Crystal & Symmetry & Method & Absorption of a small sphere in water (400 to 700 nm) [μm²/μm³] & Absorption of a small sphere in water (700 to 1350 nm) [μm²/μm³] \\
\hline
BaPd2Zn2 & I4/mmm & r²SCAN & 27 & 5.7 \\
gamma′-Ni3Al & Pm-3m & r²SCAN & 16 & 3.1 \\
monoclinic SnNb$_{5}$Se$_{8}$ & C2/m, #12 & r²SCAN & 15 & 5.1 \\
Ca3Ga2Al4 & C2/m & r²SCAN & 13 & 4.6 \\
HfGaAl & Cmmm & r²SCAN & 11 & 4.9 \\
RhPdZn6 & P4/mmm & r²SCAN & 26 & 2.5 \\
tetragonal Sr$_{4}$CaAu$_{5}$ & P4/mmm, #123 & r²SCAN & 36 & 8.9 \\
Rb2UPuSe6 & Fm-3m & r²SCAN+rVV10 & 13 & 7.2 \\
tetragonal Y$_{3}$ScIn$_{4}$ & P4/mmm, #123 & r²SCAN & 15 & 4.1 \\
tetragonal LaPdAuGa$_{2}$ & P4/nmm, #129 & r²SCAN & 24 & 5.0 \\
orthorhombic LaSbSe & Imm2, #44 & r²SCAN+rVV10 & 19 & 7.0 \\